Computed values

Crystal	Case	Method	Remark	Result
neighbouring upper- and lower-sublayer Se vacancies in free-standing monolayer 1T-PtSe₂	-	r2SCAN+rVV10	-	most stable charge with Fermi level in mid gap 0.00 e
gas-phase dissociative electron attachment e⁻ + ScCl2(OEt) → ScCl(OEt)⁻ + Cl	-	B2GP-PLYP-D3(BJ)//ωB97X-D3(BJ)	not checked against measurements	thermochemical threshold energy at 0 K 4.30 eV
SiHCl₂(ads) on Ti₅Si₃(0001) with Si/Ti termination	-	rev-vdW-DF2	the program warned about an electronic state; some starts fell apart, so it may be short-lived	net Bader charge on the adsorbate -0.87 e; work function change on adsorption (one adsorbate per 1.44 nm²) 0.04 eV; highest harmonic wavenumber of the adsorbate 1804 cm-1
clean Mo(110) surface	reaction Hacac → acac* + H* (by O-H scission; Hacac = acetylacetone (enol)), 1.12 nm² cell	RPBE//r2SCAN+rVV10	r2SCAN+rVV10 missed its lab check on barriers	activation barrier (from the adsorbed state) 0.52 eV; transition-state energy (relative to the separated reactants) -0.09 eV
short-circuited ZrN(111)/Al₀.₆₇Sc₀.₃₃N(0001)/ZrN(111) capacitor with a wurtzite film and Zr-terminated electrodes	8 cation planes thick, ordered alloy with zigzag chains of the rarer cation, rock-salt ZrN strained to fit the film, abrupt single-domain model	r2SCAN+rVV10	not checked against measurements	lower principal strain of the electrode to fit the film (positive if tensile) 0.5 %; higher principal strain of the electrode to fit the film (positive if tensile) 1.0 %
amorphous oxide with a metal composition of In:Ga:Zn = 2:1:2	Zn atom (bonded to 4 O; 3.57 Å from the defect) at an O vacancy (charge 0; the missing O was bonded to 2 In and 2 Zn; nearest metals Zn at 1.8 Å, In at 1.9 Å, Zn at 2.2 Å, In at 2.5 Å and In at 2.9 Å)	LAK on r2SCAN geometries	such values missed their lab check; a learned potential made the glass; it may ionize in a larger cell	quadrupole coupling C_Q of ⁶⁷Zn 26.5 MHz
tricarbonyl(2,3-dimethylbutadiene)ruthenium adsorbed on amorphous Si3N4 with 4.3 NH2 and 4.3 NH per nm²	coverage 0.86 per nm², intact	HSE06-D3//r2SCAN+rVV10	not checked against measurements; one small patch, and a learned potential made the glass; the surface is metastable, as it has a lower form	adsorption energy (negative if bound) -0.82 eV
reaction in which H₃PO₄ cleaves the B–O bond of the borosilicate glass model fragment B(OH)F-OSi(OH)₃ in an aqueous medium	3 further explicit waters, etchant at 1 mol/L, associative path	r2SCAN-D4/SMD//B3LYP-D4	this method missed its lab check; the change with temperature is unreliable	log10 of the Eyring rate per bond in s⁻¹ (80 °C, 1 mol/L of etchant) 6.1; log10 of the Eyring rate per bond in s⁻¹ (160 °C, 1 mol/L of etchant) 5.1
gas-phase reaction NH3 + Si(OH)(OSiH3)3 → H2O + Si(NH2)(OSiH3)3	second reactant: a molecular model of a lone silanol; surface modeled: silica	PBE0-D3(BJ)//ωB97X-D3(BJ)	not checked against measurements	activation enthalpy at 298 K (from separated reactants, singlet path) 119.7 kJ/mol
gaseous Zr(C13H19)(C7H7) (C13H19 has SMILES C=C(C)[CH-]C1=CCC2CC1C2(C)C, C7H7 has SMILES C1=CC=C[CH-]C=C1)	from the crystal with space group P212121, 4 formula units per primitive cell	rev-vdW-DF2	-	dipole moment 2.62 D; mean Zr-C bond length 2.434 Å
anatase TiO2 with 1 Y for Ti and 1 Sb for Ti in 8 formula units	lowest arrangement found, stress-free, space group P1, the ideal anatase cell's axes a ≤ b	PBEsol on r2SCAN+rVV10 geometries	not checked against measurements	mean Born effective charge of Sb along a 6.16 e; mean Born effective charge of Sb along b 5.52 e; mean Born effective charge of Sb along c 5.66 e; mean Born effective charge of O along a -2.85 e; mean Born effective charge of O along b -2.88 e; mean Born effective charge of O along c -2.54 e
solid C12H27B (SMILES CC(C)(C)B(C(C)(C)C)C(C)(C)C)	molecular crystal, space group P63	PBE0-D4//rev-vdW-DF2	the same calculation in rev-vdW-DF2 missed its lab check on differences between like compounds; melting and decomposition are ignored	log10 of the vapor pressure in Pa (0 °C) 3.6; log10 of the vapor pressure in Pa (25 °C) 4.5; log10 of the vapor pressure in Pa (50 °C) 5.3; log10 of the vapor pressure in Pa (100 °C) 6.5; sublimation temperature at a vapor pressure of 1 Torr 242 K
HF₂⁻-induced splitting of Y(OH)F(H₂O)-OY(OH)₂(H₂O) (Y₂O₃ model cluster) at its Y–O bond under aqueous conditions	3 further explicit waters, etchant at 1 mol/L, a path on which the metal first binds the new group	r2SCAN-D4/SMD//B3LYP-D4	this method missed its lab check; includes the metal's uptake of water; the metal may hold too few waters; forms with a further bridge, which can be much lower, were left out	Gibbs energy of the reactant complex relative to the separated reactants (25 °C) -94.0 kJ/mol; Gibbs energy of the first transition state relative to the separated reactants (Y-F forms, 25 °C) -75.9 kJ/mol; Gibbs energy of the first intermediate relative to the separated reactants (with the bond whole and a new group other than water on the metal, 25 °C) -121.2 kJ/mol; Gibbs energy of the second transition state relative to the separated reactants (Y-F forms, 25 °C) -87.7 kJ/mol; Gibbs energy of the second intermediate relative to the separated reactants (with the bond whole and a new group other than water on the metal, 25 °C) -133.3 kJ/mol; Gibbs energy of the product complex relative to the separated reactants (25 °C) -103.5 kJ/mol
(2×1)-reconstructed Si(100) surface with one Si–OH and one Si–H per dimer, all Si–OH on the same side of the row	O atom (in CH2O2; bonded to H and C) of reacted HCOOH (inserted into a surface Si-Si bond), coverage 0.85 per nm²	HSE06 ΔSCF on r2SCAN+rVV10 geometries	other products may be lower	core-level O 1s binding energy (from the vacuum level of the adsorbate-free surface, calibrated to one measured line) 537.45 eV
CH₃ adsorbed on N/Ti-terminated TiN(100)	1.07 nm² cell	r2SCAN+rVV10//rev-vdW-DF2	not checked against measurements	mean adsorption energy per adsorbate (negative if bound) (9.3 per nm²) -1.47 eV; mean adsorption energy per adsorbate (negative if bound) (10.2 per nm²) -1.30 eV
dmpd adsorbed on Ru(10-15)	dmpd: 2,4-dimethylpentadienyl	r2SCAN+rVV10//rev-vdW-DF2	the same calculation in rev-vdW-DF2 missed its lab check	formation energy (against CH4(g) and H2(g)) 3.53 eV
the reaction CH3NCH2* + O* → CH3NCH* + OH* on Cu(111)	-	r2SCAN+rVV10//rev-vdW-DF2	not checked against measurements	reaction energy (each species adsorbed separately) -0.34 eV
Pca2_1 HfO₂ (101) slab in vacuum (8 cation layers)	polar axis c, with 3 × (O replaced by 2 F) on each face per 36 Å² cell	r2SCAN+rVV10	not checked against measurements; it may have no barrier to the lower form; only metastable	mean bond length of F bound to 1 cation (at the polarization's positive face) 1.88 Å; mean Bader charge of F bound to 1 cation (at the polarization's positive face) -0.65 e; mean bond length of F bound to 2 cations (at the polarization's positive face) 2.15 Å; mean Bader charge of F bound to 2 cations (at the polarization's positive face) -0.76 e; mean bond length of F bound to 3 cations (at the polarization's positive face) 2.21 Å; mean Bader charge of F bound to 3 cations (at the polarization's positive face) -0.77 e
O absorbed interstitially just beneath the NiSi(111) surface with Ni/Si termination	axes b < a < c, the most weakly bound atom of an adsorbed layer of 5.2 O atoms/nm² (4 per cell), with the others left on the surface, most stable site 2.15 to 4.3 Å deep	rev-vdW-DF2	the layer reconstructs the surface, and other reconstructions may be lower	largest displacement of a host atom (in the cell, from all its O atoms together) 1.07 Å; strain energy of the host lattice (in the cell, from all its O atoms together) 2.48 eV
P63mc phase of ZnO incorporating 1.2×10²¹ Al atoms per cm³ in place of 2.78% of its Zn atoms	periodic array of neutral dopants, at the undoped r2SCAN lattice, no spin-orbit coupling	TASK on r2SCAN geometries	not checked against measurements	Fermi level above the conduction band edge (undoped host with as many electrons in rigid bands) 1.139 eV; density of states at the Fermi level (undoped host with as many electrons in rigid bands) 2e+21 per eV per cm³
gaseous AlH2(iBu)⁻	doublet, anion of: dihydrido(isobutyl)aluminium	ωB97X-D3(BJ)	-	Al-H distance (center to ligand) 1.645 Å; Al-C distance (center to ligand) 2.030 Å; smallest C-Al-H angle 109 degrees; largest C-Al-H angle 110 degrees; H-Al-H angle 111 degrees
additional O atom in a-Ta₂N	in one cell, at the most stable site, with nearby atoms Ta 2.07, Ta 2.13, Ta 2.27, Ta 2.30 Å away, without zero-point energy	r²SCAN	not checked against measurements; the glass itself settled at a site, which makes this unsure; a most stable site has a host atom moved to another place, and a lower one may have been missed; a learned potential made the glass	solution energy at the most stable site (per atom, from triplet O2 gas) -4.37 eV
Si adatom on a freestanding h-BN monolayer	-	r2SCAN+rVV10 + spin-orbit coupling	the conduction band edge is a weakly bound state; such values missed their lab check	transition level below conduction band (+2/+1) 6.84 eV; transition level below conduction band (+1/0) 4.47 eV; transition level below conduction band (0/-1) 0.98 eV
gaseous MoO	-	PBE0-D3(BJ)	-	dipole moment 3.24 D; HOMO energy -5.27 eV; calculated HOMO-LUMO gap 2.55 eV; zero-point energy 5.8 kJ/mol; standard entropy at 298 K 242 J/(mol K); harmonic wavenumber of the strongest infrared band 971 cm-1